TmFe4B (P6/mmm): theory against experiment

### Lattice constant c
| source | value | notes |
|---|---|---|
| DFT-PBE | 7.016 Å | calculated |
| lab | 6.985 Å | CeCo4B type, 298 K |
| lab | 6.977 Å | CeCo4B type, 298 K |

### Lattice constant a
| source | value | notes |
|---|---|---|
| DFT-PBE | 5.023 Å | calculated |
| lab | 5.023 Å | CeCo4B type, 298 K |
| lab | 5.031 Å | CeCo4B type, 298 K |